First-principles data

compound & symmetry & system & functional & d(Si–Si) (most elongated Si–Si bond, tensile strain ε = 27.5%) [Å] \\
\hline
Si & Fd-3m & [111] tensile test at a constant confining pressure of 8 GPa, other stresses relaxed, stress and strain measured from the hydrostatically compressed state & r2SCAN & 2.858 \\